{"compound": "o-HfO2", "space_group": "No. 29", "system": "(110) surface plane, film thickness 7.2 Å", "observed": "HfO2 (phase not stated): electron affinity 2.5 eV", "method": "hybrid DFT (HSE06)", "electron affinity [eV]": 1.5}
{"compound": "LaTiNi2Ge2", "space_group": "P-3m1", "system": "(11-20) surface, 6.1 Å film", "method": "DFT (r2SCAN)", "surface energy [J/m²]": 1.7}
{"compound": "KRbCd2F6", "space_group": "No. 225", "method": "AM05", "remark": "doubtful", "hole mass (harmonic mean over directions) [m_e]": 0.953}
{"compound": "ScSbO4", "space_group": "No. 15", "system": "selenium substituting for oxygen (SeO) (next to 2 Sb and 1 Sc), sublattice concentration 1/16", "method": "DFT-LDA", "remark": "doubtful: it includes the strain energy of another functional's geometry", "substitution energy [eV]": 5.3}
{"compound": "SrCaSSe", "space_group": "No. 160", "system": "neutral strontium vacancy (VSr), 28 atoms/cell", "method": "DFT (r2SCAN)", "mean outward shift of the defect site's first shell of neighbours [Å]": 0.069, "largest shift of a host atom [Å]": 0.141}
{"compound": "YBiO2I2", "system": "sheet", "method": "rMS-RPBEl", "remark": "doubtful", "ionization energy [eV]": 6.2}
{"compound": "Au2Al", "space_group": "No. 36", "observed": "Au2Al (phase not stated): formation enthalpy -25 kcal/mol (298 K)", "method": "hybrid DFT (HSE06)", "remark": "doubtful: it includes the strain energy of another functional's geometry", "formation energy [eV per atom]": -0.3}
{"compound": "La4Sn2O", "space_group": "No. 139", "system": "(100) surface plane, film thickness 4.8 Å", "method": "hybrid DFT (HSE06)", "computed band gap [eV]": 0.0}
{"compound": "ScIn5N6", "space_group": "No. 157", "system": "carbon substituting for nitrogen (CN) (site 2 of 3), sublattice concentration 1/18", "method": "DFT (r2SCAN)", "substitution energy [eV]": 3.5}
{"compound": "LiFeO3", "space_group": "No. 52", "method": "r2SCAN+rVV10", "remark": "not the ground state", "magnetic moment [μB per atom]": 0.6}
{"compound": "Cd2HgZn2S5", "space_group": "Cm", "method": "DFT (r2SCAN)", "hole mass (harmonic mean over directions) [m_e]": 0.357, "energy of mixing from Hg3Zn2S5 and Cd3Zn2S5 in the Cm structure [meV/atom]": 0.354}
{"compound": "GeSi2", "space_group": "No. 194", "system": "neutral interstitial germanium (Ge_{i}), 36 atoms/cell", "method": "DFT (r2SCAN)", "largest shift of a host atom [Å]": 1.377}